| Formula | Space group | Case | Theory | Largest shift of a host atom [Å] |
|---|---|---|---|---|
| TaNb2WP4 | Pmm2 | neutral N interstitial, 32-atom cell | r²SCAN | 0.131 |